Simulation summary

Ag2MgAsS4 in I-4
functional: r²SCAN
longitudinal sound velocity: 4.03 km/s
sound velocity vT (shear mode): 1.28 km/s
mean acoustic wave velocity: 1.45 km/s
Debye temperature (ΘD): 152 K
minimum lattice thermal conductivity κ_min: 0.45 W/(m K)